DFT results

* w-AlN, Ag_Al, charge -1, spin 1/2, about C3v symmetry, nucleus: Al with 4 N at 1.84 to 1.91 Å, 4.97 Å from the atom with the most spin, mean of 3 alike: PBEsol on HSE06 geometries (remark: the isotropic part lacks core polarization) ²⁷Al isotropic hyperfine coupling constant 3.46 MHz, ²⁷Al anisotropic hyperfine constant b (A∥ = a + 2b) 1.00 MHz